## BGaTi (#187)
RPA@r2SCAN results
remark: doubtful: the cell and its end members may not have kept one structure
mixing enthalpy with respect to P6/mmm TiB2 and P6/mmm TiGa2: 393.0 meV/atom

## BGa3Ti2 (#44)
PET-OMat-S (machine-learned potential) results
remark: doubtful: the cell and its end members may not have kept one structure
mixing enthalpy with respect to P6/mmm TiB2 and P6/mmm TiGa2: 311.6 meV/atom

## Ti2GaB3 (Imm2)
MS0 results
remark: doubtful: it includes the strain energy of another functional's geometry
mixing enthalpy with respect to P6/mmm TiB2 and P6/mmm TiGa2: 331.3 meV/atom